triclinic hafnium platinum selenide (HfPtSe4) (space group #1), Cm ordered phase, 67% dissimilar pairs
functional: rev-vdW-DF2
total-energy difference E − E(ordered C2/m): 28.02 meV per atom

tetragonal zirconium niobium silicide (Zr5NbSi4) (space group #83)
functional: GGA-PBEsol
E_f: -0.94 eV per atom